Calculated properties

P63/mmc Mg(0001) on P63/mmc Co(0001); r2SCAN+rVV10; ideal work of separation: 2.59 J/m²; shortest film–substrate distance: 2.53 Å; work function of Mg minus that of Co: -1.19 eV